DFT results

We ran r2SCAN on Zn2Ba3P4 in C2/m, monoclinic and found that its calculated energy gap between occupied and unoccupied states is 0.000 eV.

We ran HSE06 on the (010) surface plane of Sn6SSe5 in C2/m, monoclinic (slab thickness = 12.6 Å) (remark: doubtful: it includes the strain energy of another functional's geometry) and found that its surface energy per unit area is 0.12 J/m².

When the (101) surface of Co8Al in I4/mmm (9.4 Å film) is calculated with MEAM (force field), the surface energy per unit area is 2.05 J/m².

When Va_Cu^{×} (site 1 of 2) in Cu3TiS4 in I-42m, tetragonal (32 atoms per supercell) is calculated with r2SCAN, the mean outward relaxation of the nearest neighbours around the defect is 0.018 Å and the maximum host-atom displacement is 0.042 Å.

When Cd substituting for Tl in TlIn5S6 in P21/m (1 in 4) is calculated with r2SCAN, the lattice constant a is 9.043 Å, the length of lattice vector b is 3.923 Å, the cell parameter along the c axis is 17.40 Å, the mean distance between the dopant and its 13 nearest neighbours is 3.620 Å and the change in cell volume per atom is -0.347 %.

When BeAg2SnTe3S in P1 is calculated with r2SCAN, the m_h* (harmonic average over directions) is 0.259 mₑ and the mixing energy relative to BeAg2SnS4 and BeAg2SnTe4 in the I-4 structure is 17.59 meV per atom.

We ran BEEF-vdW on Ga5AlSi6P6 in Cm, monoclinic and found that its enthalpy of formation is -0.28 eV per atom.

We ran MACE-MPA-0 (machine-learned potential) on Pt_Pd^{×} (next to 2 Mg, 8 Pd and 2 Pt) in Pd8Pt3Mg2 in P-1, triclinic (26-atom cell, μ_i = μ_i(pure element)) and found that its formation energy is -0.03 eV.

We ran LDA on the (100) surface plane of Zn5Zr2Sc in I4/mmm, tetragonal (slab thickness = 4.4 Å) and found that its electronic density of states near the Fermi level (within about 0.2 eV) is 0.967 states/eV per atom.

We ran r2SCAN on BiNbMg14 in P-6m2, hexagonal and found that its electronic density of states near the Fermi level (within about 0.4 eV) is 0.464 states/eV per atom.

We ran HSE06 on V2ZrCaO8 in I-4m2, tetragonal and found that its calculated smallest direct gap is 4.071 eV.

When Ta2Mo2S5Se3 in P3m1 is calculated with optB88-vdW, the electronic density of states near the Fermi level (within about 0.4 eV) is 0.370 states/eV per atom.

When Al_Fe in FeMnSi in P-62m, hexagonal (doped with 16.7% aluminum) is calculated with HSE06, the electronic density of states near the Fermi level (within about 0.4 eV) is 0.246 states/eV per atom, the spin polarization near E_F is -12.54 %, the total spin moment m_s of the cell is 28.23 Bohr magnetons and the max. atomic spin moment m_s is 3.496 Bohr magnetons.

When Mo substituting for Nb in NbMnPd2 in P4/mmm (1 in 8) is calculated with PET-OMat-S (machine-learned potential), the substitution energy E_sub is 1.04 eV.

When the (100) surface plane of V4N3 in I4/mmm, tetragonal (slab thickness = 6.1 Å) is calculated with r2SCAN, the average nearest-neighbour interatomic distance is 1.937 Å, the geometric slab thickness excluding atomic radii is 4.345 Å and the min. internuclear distance is 1.886 Å.

We ran r2SCAN+rVV10 on Va_Sn^{×} (next to 3 Ge and 1 Sn) in ordered Sn0.1875Ge0.1875Si0.625 in Cm, monoclinic (32-atom cell, μ_i = μ_i(pure element)) and found that its formation energy is 2.30 eV.

When Sb_Te (site 2 of 2) in ordered CdS0.25Te0.75 in Pmm2, orthorhombic (on 1 of 12 sublattice sites) is calculated with PBEsol (remark: doubtful), the substitution energy E_sub is 1.51 eV.

When Al8SiCN4S2 in Amm2, orthorhombic is calculated with TASK, the electronic density of states near the Fermi level (within about 0.4 eV) is 0.072 states/eV per atom.

We ran r2SCAN on Mo_Os in Os2GdSi2 in I4/mmm, tetragonal (on 1 of 10 sublattice sites) and found that its electronic density of states near the Fermi level (within about 0.4 eV) is 0.552 states/eV per atom, its spin polarization near E_F is -5.19 %, its total spin moment m_s of the cell is 35.63 Bohr magnetons and its max. atomic spin moment m_s is 7.128 Bohr magnetons.

We ran r2SCAN+rVV10 on a neutral Ca interstitial in Ca2VMnO7 in Cm (33-atom cell) and found that its total spin moment m_s of the cell is 8 Bohr magnetons and its max. atomic spin moment m_s is 2.357 Bohr magnetons.

When W_Nb in InPt6Nb in P4/mmm, tetragonal (on 1 of 4 sublattice sites) is calculated with PBEsol, the substitution energy E_sub is 2.07 eV.

We ran r2SCAN on Pd2SnPbF12 in R-3m and found that its enthalpy of formation is -1.88 eV per atom.

When the (100) surface plane of Au8Pd2Y in C2/m, monoclinic (slab thickness = 14.4 Å) is calculated with HSE06, the electronic density of states near the Fermi level (within about 0.2 eV) is 0.265 states/eV per atom.

When Ge_Sb in Cd2RbCsSb2 in P-3m1, trigonal (on 1 of 8 sublattice sites) is calculated with r2SCAN, the substitution energy E_sub is 1.58 eV.

We ran PBEsol on ordered Sn0.25Si0.25Ge0.5 in P3m1, trigonal (remark: doubtful) and found that its electronic density of states near the Fermi level (within about 0.4 eV) is 0.193 states/eV per atom.

We ran PBEsol+DMFT on Ta_Sc in zircon-type scandium vanadate (on 1 of 6 sublattice sites) and found that its maximum long-time d-shell magnetic moment in the paramagnetic phase is 0.942 Bohr magnetons and its largest instantaneous d-shell magnetic moment is 1.614 Bohr magnetons.

We ran HSE06 on the (311) surface of CaTl3 in Pm-3m (5.7 Å film) (remark: doubtful) and found that its electronic density of states near the Fermi level (within about 0.2 eV) is 0.380 states/eV per atom.

When a two-dimensional structure of TeAsI in P2_1/m, monoclinic (number of layers: 1) is calculated with LDA, the electron affinity χ is 4.28 eV.

We ran PBEsol on C_B in Rh3TbB2 in P6/mmm, hexagonal (on 1 of 12 sublattice sites) and found that its electronic density of states near the Fermi level (within about 0.4 eV) is 1.276 states/eV per atom, its spin polarization near E_F is -70.09 %, its total spin moment m_s of the cell is 35.74 Bohr magnetons and its max. atomic spin moment m_s is 5.894 Bohr magnetons.

When ordered InTe0.25S0.75 in Pm, monoclinic is calculated with LDA (remark: doubtful: it includes the strain energy of another functional's geometry), the enthalpy of formation is -0.48 eV per atom.

We ran r2SCAN on SrCa2CuF8 in P-1 and found that its calculated largest energy gap near the Fermi level is 3.263 eV and its calculated energy gap between occupied and unoccupied states is 2.173 eV.

We ran HSE06 on the (11-20) surface plane of RbCsHCl in R3m, rhombohedral (slab thickness = 6.8 Å) and found that its surface energy per unit area is 0.21 J/m².